monoclinic Cs1 H4 O8 P2 Rb1 (Pm, #6)
functional: MACE-MPA-0 (machine-learned potential)
remark: doubtful: the cell and its end members may not have kept one structure
RbH2PO4–CsH2PO4 mixing energy (P21/m endmembers as reference): 1.705 meV/atom